Calculated properties

crystal	symmetry	system	method	remark	result
an extra Cu atom in phosphosilicate glass with one P to eight Si	-	charge -1, Fermi level at mid-gap, mean over cells' lowest sites	DD-PBE0 on r²SCAN geometries	not checked against measurements; the glass is a bond-switching model	insertion energy relative to an isolated Cu atom 0.52 eV
HCl adsorbed on bare diamond(100), with symmetric dimers (2×1)	-	coverage 0.99 per nm², intact	ωB97M-V//r²SCAN+rVV10	the same calculation in r2SCAN+rVV10 missed its lab check; at best metastable, as a reacted form is lower in r2SCAN+rVV10	electronic adsorption energy ΔE_ads, exothermic negative -0.17 eV
hydrolysis of the Si–C bond of Si(OSiH3)(OH)2-CH3 (a low-k organosilicate cluster model) in aqueous solution	-	extra explicit H2O: 3, medium: pure water, mechanism: associative	LC-ωPBE-D3(BJ)/SMD//B3LYP-D4	this method missed its lab check; the change with temperature is unreliable; a lower path may exist	log10 k (Eyring, per bond, k in s⁻¹, 80 °C, pure water) -18.6; log10 k (Eyring, per bond, k in s⁻¹, 160 °C, pure water) -14.5
clean Ru(0001)	-	HfCl4 adsorbed on a full inhibitor layer of 1-hexyne (bound by BuCCH → C6H9* + ½ H2; 6.3 per nm²), 1.57 nm² periodic slab, gas held at 10 Pa	transition-state theory on r²SCAN+rVV10	not checked against measurements; with estimated vibrations	log10 of the equilibrium fractional coverage by the intact molecule at 250 °C, ignoring reactions -10.2
pristine monoclinic HfO2(-111)	-	one impact of a neutral 15 eV Ar atom, incident at 90° to the surface plane, undeflected path 0.80 Å from O and 1.59 Å from Hf, respectively 1.2 and 1.2 Å beneath the highest host atom, depth positive below that atom, target temperature 0 K	r²SCAN molecular dynamics	one trajectory, not a mean	distance from the projectile to the nearest atom at 1.3 fs 3.73 Å; distance from the projectile to the nearest atom at 8.9 fs 3.24 Å; distance from the projectile to the nearest atom at 16.6 fs 2.83 Å; distance from the projectile to the nearest atom at 24.3 fs 2.32 Å; distance from the projectile to the nearest atom at 32.9 fs 1.89 Å; distance from the projectile to the nearest atom at 41.6 fs 1.94 Å
CHC(ads) on N-precovered Rh(111) with an N areal density of 4.0 × 10^14 cm⁻²	-	simulation cell of 1.01 nm² in the surface plane	rev-vdW-DF2	-	minimum adsorbate–surface C–Rh distance 1.90 Å; d(C–C) in the adsorbate 1.34 Å; C–H bond length in the adsorbate 1.09 Å
clean Co(0001)	-	ordered monolayer of the carboxylic acid C12H24O2 (R-COOH → RCOO* + ½ H2, R = undecyl), molecules packed at 5.44 per nm², 2 to a cell	optB88-vdW on rev-vdW-DF2 geometries	not checked against measurements	grafting energy per molecule from the vapour onto the ungrafted surface (favourable when negative) -2.34 eV
Zn and Ti co-doped wurtzite AlN (8.33% and 8.33% of cation sites, respectively)	-	(0001) film, ε_xx = ε_yy = +2%, single SQS cell (Al40Zn4Ti4N48), single ferroelectric domain	LDA	not checked against measurements	33 component of the piezoelectric stress tensor e 2.49 C/m2; 31 component of the piezoelectric stress tensor e -0.55 C/m2; 15 component of the piezoelectric stress tensor e -0.18 C/m2; effective piezoelectric stress coefficient e31,f of a clamped film -1.71 C/m2
(2×1) reconstruction of clean Si(001)	-	band of the scissor of SiH2 bonded to two Si (mixed with the scissor of SiH2 bonded to Si; one mode per cell) at the reacting site after the step Si2H6(g) → Si2H5* + H* (at the two atoms of one dimer (bare Si and bare Si)), lateral cell size 2.4 nm²	rev-vdW-DF2	not checked against measurements; the product may have lower forms	per-cell infrared absorption intensity for light polarized normal to the surface 41 km/mol
polar orthorhombic (Pca21) Hf0.5Zr0.5O2 with La on 6.25% of the cation sites and Ta on 6.25% of the cation sites	-	0 GPa, Hf14Zr14La2Ta2O64 quasirandom supercell, single configuration	LDA	not checked against measurements	B_H 223 GPa; isotropic aggregate shear modulus, (G_V + G_R)/2 106 GPa
quartz (SiO2)	P3_221	Ba_Si	r2SCAN	this charge state isn't settled	Bader charge of the Ba atom in charge state +2 1.68 e; Bader charge of the Ba atom in charge state +1 1.64 e; Bader charge of the Ba atom in charge state -2 1.61 e
GaF3 in the amorphous phase	-	reaction Ga* + F* + Al(CH3)3(g) → Ga(CH3)* + AlF(CH3)2(g) at a top Ga atom (originally bonded to 5 F), lateral cell area of 1.39 nm²	r²SCAN+rVV10	not checked against measurements; one site of one small amorphous model	ΔE of ligand uptake -1.74 eV
a single H adatom on bare β-Mo2N(001)	-	-	transition-state theory on rev-vdW-DF2	the same calculation in r2SCAN+rVV10 missed its lab check on barriers	k_hop,2 per path, second-easiest direction (T = 25 °C) 7.4e+06 s⁻¹; k_hop,2 per path, second-easiest direction (T = 100 °C) 1.4e+08 s⁻¹; k_hop,2 per path, second-easiest direction (T = 250 °C) 3.9e+09 s⁻¹; k_hop,2 per path, second-easiest direction (T = 400 °C) 2.5e+10 s⁻¹
gas-phase reaction Ti(SiCl3)(NMe2)3 → Ti(NMe2)3 + SiCl3	-	-	a collision-limit estimate on PBE0-D3(BJ)	not checked against measurements	upper bound on log10(k∞/s⁻¹) at 200 °C -11.0; upper bound on log10(k∞/s⁻¹) at 300 °C -5.6; upper bound on log10(k∞/s⁻¹) at 400 °C -1.8
pair of bare W(110) and, as its reference, amorphous Ta2O5 with 4.7 OH/nm²	-	initial uptake of tetrakis(dimethylamido)hafnium after the inhibitor aniline (100 Pa; a full layer wherever it stays), under 10 Pa of precursor	transition-state theory on optB88-vdW//r²SCAN+rVV10 (no better than guessing on published processes)	r2SCAN+rVV10 missed its lab check on sticking probabilities; first steps on ideal surfaces, not a film's selectivity; one patch of a glass that a learned potential made; the slab has a lower form; this approach missed its lab check on selectivity; uptake on Ta2O5 is rough; uptake on W(110) is rough	log10 of the W(110)/Ta2O5 uptake rate ratio at 150 °C -4.1; log10 of the W(110)/Ta2O5 uptake rate ratio at 250 °C 12.4; log10 of the W(110)/Ta2O5 uptake rate ratio at 350 °C 10.4
the gas-phase dissociative electron attachment e⁻ + TaCl4(OMe) → TaCl3(OMe) + Cl⁻	-	-	ωB97M-V//ωB97X-D3(BJ)	not checked against measurements	thermochemical threshold E_th(0 K) 0.23 eV
amorphous Ga-Zn oxide (Ga:Zn = 5:1)	-	H atom (neighbours Ga at 1.59 Å (which has 4 O), Ga at 2.15 Å (3 O); nearest O at 2.46 and 2.61 Å) at an O vacancy holding one H (charge -1; as H on metal; the missing O was bonded to 3 Ga; nearest metals Ga at 1.5 Å, Ga at 1.7 Å, Ga at 1.9 Å, Ga at 3.3 Å and Ga at 3.5 Å)	r2SCAN	such values missed their lab check, which had only other elements; a learned potential made the glass; metals trap two of the electrons, and in HSE06 such forms are almost never as stable as charge +1	nuclear quadrupole coupling constant C_Q of ²H 0.066 MHz; electric-field-gradient (EFG) asymmetry η 0.13
GaInZnO4	R3m	Zn vacancy, ordered host, 1×10²⁰ defects per cm³ in charge state -2, at 300 K, within the RTA, excluding free-carrier scattering	r²SCAN + T-matrix and Boltzmann transport	this method missed its lab check on dopants that give free carriers; the defect's scattering is probably a little low; the real, disordered material conducts heat much less well; a lower structure may have been missed; this charge state may not be the stable one	phonon frequency at 50% cumulative lattice thermal conductivity 1.3 THz; mean free path below which phonons carry 50% of the heat 250 nm
hydrogenated amorphous silicon carbide (SiC:H) with 42% H (modelled as Si40C44H60)	-	reaction Si-CH3 + NH3 → Si-NH2 + CH4 of one molecule with one Si-CH3 bond, at one 1.88 Å bond picked as typical, with the attacked Si bonded to 4 C, and the leaving C to 3 H and 1 Si at angles of 106°, 108° and 120° to the bond, in the product	r²SCAN+rVV10	the glass is a bond-switching model	Si···N separation of the attacked centre and the guest molecule's N 1.72 Å
wet-etch step in which aqueous OH⁻ breaks the Si(OH)2-Si bond on a Si(100)-like edge of the H-capped Si10 cage	-	3 added explicit waters, c(etchant) = 1 mol/L, along the associative path	r²SCAN-D4/SMD//B3LYP-D4	this method missed its lab check	G(reactant complex) − G(separated reactants) at 25 °C -29.4 kJ/mol; ΔG of TS1 for Si-O bond formation at 25 °C with respect to the separate reactants 33.2 kJ/mol; Gibbs free energy of the first intermediate (adduct) relative to the separated reactants at 25 °C 0.5 kJ/mol; Gibbs free energy of the second intermediate (bond cleaved, new group on the central atom) relative to the separated reactants at 25 °C -42.7 kJ/mol; ΔG(separated reactants → H-transfer TS3) at 25 °C -38.6 kJ/mol; ΔG(separated reactants → product complex) at 25 °C -105.9 kJ/mol
gas-phase ligand exchange Rh(CH2CHCHCH2)Cp + Al(CH3)3 → Rh(CH2CHCHCH2)(CH3) + Al(CH3)2Cp	-	-	ωB97X-D3(BJ)	-	entropy of the singlet transition state for step 1 of 2 relative to the separated reactants at 298 K and 1 bar -200.0 J/(mol K); zero-point energy contribution to the transition-state enthalpy relative to the separated reactants (singlet pathway, step 1 of 2) 5.3 kJ/mol
the reaction Mo((CH3)3CN)2* → Mo(CH3C(CH2)(CH3)N)((CH3)3CN)* + H* on Mo(321)	-	-	RPBE//rev-vdW-DF2	-	activation energy from the adsorbed reactant 0.50 eV
transition state in the aqueous cleavage of the Al-O bond of [Al(OH)3-OSi(OH)3]⁻ (a cluster model of a silicate of Al) by OH⁻	-	3 further explicit waters, etchant at 1 mol/L, hydrolysis; at this point: Al-O breaks	ωB97M-V/SMD//B3LYP-D4	continuum solvation is poor at so high a charge	Wiberg bond order (WBO) of the aluminum–oxygen bond to the leaving group 0.16; net atomic charge of the aluminum centre from intrinsic atomic orbitals 1.45 e; leaving-oxygen IAO charge -1.04 e
non-crystalline In2O3	-	O atom (neighbours In at 2.13 Å (which has 5 O), In at 2.24 Å (5 O), In at 2.29 Å (5 O), In at 2.52 Å (6 O); 2.71 Å from the defect) at an O vacancy (charge +2; the missing O was bonded to 3 In; nearest metals In at 2.2 Å, In at 2.4 Å, In at 2.6 Å, In at 3.2 Å and In at 3.6 Å), broadened by 1 eV, energy scale aligned to the experimental peak of ZnO	LAK with a full core hole on r²SCAN geometries	such values missed their lab check; a learned potential made the glass	rising-edge energy at 0.25 Mb in the O K-edge absorption spectrum 530.89 eV; E_centroid (O K-edge XAS, 528–548 eV) 537.84 eV; position of the 1st of 5 absorption peaks at the O K edge 532.4 eV; photon energy of O K-edge absorption peak 2 of 5 535.7 eV; energy of the 3rd of 5 absorption maxima at the oxygen K edge 538.1 eV; photon energy of the 4th of 5 absorption maxima at the oxygen K edge 541.2 eV